First-principles data

[r2SCAN+rVV10//rev-vdW-DF2] Ru(CH3)(CO)(ads) → Ru(CH3)(ads) + CO(ads) on Ru(0001) (remark: the same calculation in rev-vdW-DF2 missed its lab check): transition-state energy relative to the adsorbed reactant = 0.30 eV
[r2SCAN+rVV10//rev-vdW-DF2] *NH3 → *NH2 + *H on N(CH3)2*-precovered Mo(110), 4.5 N(CH3)2* nm⁻², 1.12 nm² cell (remark: the same calculation in rev-vdW-DF2 missed its lab check on clean surfaces' barriers; the layer rearranges into a higher form than its reference, and a lower one may exist; the barrier may be too high, as the path starts above the reactants' lowest state): transition-state energy relative to the adsorbed reactant = 0.69 eV, activation energy of the reverse reaction from the separately adsorbed products = 1.86 eV